Calculated properties

r2SCAN+rVV10 predicts that In₂Se₃ (I4₁/amd) has an electron effective mass for density of states calculations of 0.11 m0, an effective conduction band density of states (300 K) of 9.4e+17 cm⁻³, an energy separation between the two lowest conduction bands of 0.58 eV, a hole mass of 1.2 m0, a mdh* of 3.5 m0 and an effective density of states in the valence band at 300 K of 1.7e+20 cm⁻³.
r2SCAN+rVV10 predicts that C₁₀H₈CdClN₃S (P-1) has an electron effective mass for density of states calculations of 3.8 m0, an effective conduction band density of states (300 K) of 1.9e+20 cm⁻³, an energy separation between the two lowest conduction bands of 0.60 eV, a hole mass of 8.4 m0, a mdh* of 9.6 m0 and an effective density of states in the valence band at 300 K of 7.4e+20 cm⁻³.
r2SCAN+U+rVV10 gives NiOF₃ (P-1) an electron effective mass for density of states calculations of 11 m0, an effective conduction band density of states (300 K) of 9.6e+20 cm⁻³, a gap to the next-higher conduction band in the same spin channel of 0.06 eV, a hole mass of 39 m0, a mdh* of 21 m0 and an effective density of states in the valence band at 300 K of 2.4e+21 cm⁻³.
r²SCAN gives Sr₂CePuO₆ (P2₁/c) an electron effective mass for density of states calculations of 34 m0, an effective conduction band density of states (300 K) of 5.1e+21 cm⁻³, a gap to the next-higher conduction band in the same spin channel of 0.00 eV, an energy distance to the bottom of the conduction band of opposite spin of 0.04 eV, a hole mass of 15 m0 and a mdh* of 7.1 m0.
r2SCAN+rVV10 gives Rb₂AgAsS₄ (P-1) an electron effective mass for density of states calculations of 0.65 m0, an effective conduction band density of states (300 K) of 1.3e+19 cm⁻³, an energy separation between the two lowest conduction bands of 0.26 eV, a hole mass of 2.5 m0, a mdh* of 3.9 m0 and an effective density of states in the valence band at 300 K of 2e+20 cm⁻³.
r²SCAN gives ordered Hf₀.₅Zr₀.₅IrSb (Pm) an electron effective mass for density of states calculations of 0.57 m0, an effective conduction band density of states (300 K) of 1.1e+19 cm⁻³, an energy separation between the two lowest conduction bands of 0.01 eV, a hole mass of 0.56 m0, a mdh* of 1.9 m0 and an effective density of states in the valence band at 300 K of 6.6e+19 cm⁻³.
r2SCAN+rVV10 predicts that InAsS₄ (I-4) has an electron effective mass for density of states calculations of 0.86 m0, an effective conduction band density of states (300 K) of 2e+19 cm⁻³, an energy separation between the two lowest conduction bands of 1.28 eV, a hole mass of 1.2 m0, a mdh* of 1.8 m0 and an effective density of states in the valence band at 300 K of 6.2e+19 cm⁻³.
r²SCAN predicts that ordered Rb₁.₅K₀.₅MgSn (Pm) has an electron effective mass for density of states calculations of 0.40 m0, an effective conduction band density of states (300 K) of 6.4e+18 cm⁻³, an energy separation between the two lowest conduction bands of 0.05 eV, a hole mass of 1.3 m0, a mdh* of 1.7 m0 and an effective density of states in the valence band at 300 K of 5.5e+19 cm⁻³.
r2SCAN+rVV10 gives CsSbS₆ (P2₁/c) an electron effective mass for density of states calculations of 1.9 m0, an effective conduction band density of states (300 K) of 6.8e+19 cm⁻³, an energy separation between the two lowest conduction bands of 0.00 eV, a hole mass of 3.2 m0, a mdh* of 2.9 m0 and an effective density of states in the valence band at 300 K of 1.3e+20 cm⁻³.
r²SCAN gives BaLuCuSe₂S (Cmcm) an electron effective mass for density of states calculations of 0.54 m0, an effective conduction band density of states (300 K) of 1e+19 cm⁻³, an energy separation between the two lowest conduction bands of 0.60 eV, a hole mass of 0.78 m0, a mdh* of 0.85 m0 and an effective density of states in the valence band at 300 K of 2e+19 cm⁻³.
r2SCAN+rVV10 gives C₄H₁₂Cl₄S₂Sn (P2₁/c) an electron effective mass for density of states calculations of 2.0 m0, an effective conduction band density of states (300 K) of 7.2e+19 cm⁻³, an energy separation between the two lowest conduction bands of 0.26 eV, a hole mass of 2.2 m0, a mdh* of 2.1 m0 and an effective density of states in the valence band at 300 K of 7.7e+19 cm⁻³.
r2SCAN+rVV10 gives beta-Pb₃(PO₄)₂ an electron effective mass for density of states calculations of 2.0 m0, an effective conduction band density of states (300 K) of 7e+19 cm⁻³, an energy separation between the two lowest conduction bands of 0.90 eV, a hole mass of 1.8 m0, a mdh* of 7.4 m0 and an effective density of states in the valence band at 300 K of 5.1e+20 cm⁻³.
r²SCAN gives YAg2SbS4 (P2/m) an electron effective mass for density of states calculations of 0.39 m0, an effective conduction band density of states (300 K) of 6e+18 cm⁻³, an energy separation between the two lowest conduction bands of 1.19 eV, a hole mass of 0.25 m0, a mdh* of 0.38 m0 and an effective density of states in the valence band at 300 K of 5.9e+18 cm⁻³.
r²SCAN gives BaAlNpO₆ (P312) an electron effective mass for density of states calculations of 12 m0, an effective conduction band density of states (300 K) of 1.1e+21 cm⁻³, an energy separation between the two lowest conduction bands of 0.73 eV, a hole mass of 3.9 m0, a mdh* of 5.3 m0 and an effective density of states in the valence band at 300 K of 3.1e+20 cm⁻³.
r2SCAN+rVV10 gives Tl₂MnCrS₄ (Fddd) an electron effective mass for density of states calculations of 1.8 m0, an effective conduction band density of states (300 K) of 6e+19 cm⁻³, a gap to the next-higher conduction band in the same spin channel of 0.67 eV, a hole mass of 4.6 m0, a mdh* of 5.1 m0 and an effective density of states in the valence band at 300 K of 2.8e+20 cm⁻³.
r2SCAN+rVV10 predicts that SrPa₂S₆ (P-31m) has an electron effective mass for density of states calculations of 9.2 m0, an effective conduction band density of states (300 K) of 7e+20 cm⁻³, an energy separation between the two lowest conduction bands of 0.00 eV, a hole mass of 2.0 m0, a mdh* of 8.0 m0 and an effective density of states in the valence band at 300 K of 5.7e+20 cm⁻³.
r²SCAN predicts that TlYZnS₃ (Cmcm) has an electron effective mass for density of states calculations of 2.3 m0, an effective conduction band density of states (300 K) of 9e+19 cm⁻³, an energy separation between the two lowest conduction bands of 0.00 eV, a hole mass of 0.96 m0, a mdh* of 1.2 m0 and an effective density of states in the valence band at 300 K of 3.2e+19 cm⁻³.
r2SCAN+rVV10 predicts that ZrSe₂ (R-3m) has an electron effective mass for density of states calculations of 1.3 m0, an effective conduction band density of states (300 K) of 3.8e+19 cm⁻³, an energy separation between the two lowest conduction bands of 2.19 eV, a hole mass of 0.41 m0, a mdh* of 1.1 m0 and an effective density of states in the valence band at 300 K of 2.7e+19 cm⁻³.
r²SCAN predicts that K₂NaBrF₂ (P4/mmm) has an electron effective mass for density of states calculations of 0.45 m0, an effective conduction band density of states (300 K) of 7.6e+18 cm⁻³, an energy separation between the two lowest conduction bands of 1.83 eV, a hole mass of 2.5 m0, a mdh* of 12 m0 and an effective density of states in the valence band at 300 K of 1.1e+21 cm⁻³.
r2SCAN+rVV10 predicts that Ba₆RhN₂Cl₃ (C2/m) has an electron effective mass for density of states calculations of 3.8 m0, an effective conduction band density of states (300 K) of 1.8e+20 cm⁻³, an energy separation between the two lowest conduction bands of 0.31 eV, a hole mass of 2.7 m0, a mdh* of 4.5 m0 and an effective density of states in the valence band at 300 K of 2.4e+20 cm⁻³.
r²SCAN gives CaScPu₂O₈ (Pmmn) an electron effective mass for density of states calculations of 15 m0, an effective conduction band density of states (300 K) of 1.5e+21 cm⁻³, a gap to the next-higher conduction band in the same spin channel of 0.00 eV, an energy distance to the bottom of the conduction band of opposite spin of 0.71 eV, a hole mass of 7.6 m0 and a mdh* of 13 m0.
r2SCAN+rVV10 predicts that LiSr2YTe4 (P2/m) has an electron effective mass for density of states calculations of 0.63 m0, an effective conduction band density of states (300 K) of 1.2e+19 cm⁻³, an energy separation between the two lowest conduction bands of 1.47 eV, a hole mass of 0.73 m0, a mdh* of 0.97 m0 and an effective density of states in the valence band at 300 K of 2.4e+19 cm⁻³.
r²SCAN predicts that TlCdHfF7 (Cmcm) has an electron effective mass for density of states calculations of 1.6 m0, an effective conduction band density of states (300 K) of 4.9e+19 cm⁻³, an energy separation between the two lowest conduction bands of 0.63 eV, a hole mass of 5.4 m0, a mdh* of 11 m0 and an effective density of states in the valence band at 300 K of 9.3e+20 cm⁻³.
r2SCAN+rVV10 gives KCdNpCl₆ (P-31c) an electron effective mass for density of states calculations of 20 m0, an effective conduction band density of states (300 K) of 2.3e+21 cm⁻³, a gap to the next-higher conduction band in the same spin channel of 0.00 eV, an energy distance to the bottom of the conduction band of opposite spin of 0.33 eV, a mdh* of 16 m0 and an effective density of states in the valence band at 300 K of 1.6e+21 cm⁻³.